DFT results

r²SCAN predicts that SmIrIn₂ (Cmcm, #63) has a bulk modulus of 100 GPa.
r²SCAN+rVV10 shifted to the HSE06 gap predicts that FrPrSe4 (P4/nbm) has an ordinary-ray index of refraction at a wavelength of 589 nm of 2.97 and an index of refraction along c at a wavelength of 589 nm of 2.42.
r²SCAN predicts that RhAu₃Zn₇ (Cmcm, #63) has an Im ε_inter at ħω = 3 eV of 9.8 and an Im ε_inter at ħω = 5 eV of 5.3.
r²SCAN gives MnRh₂Ir (I4̄m2, #119) a Fermi-level DOS including spin-orbit effects of 1.02 per eV per atom and an atomization energy per atom with SOC of 5.27 eV atom⁻¹.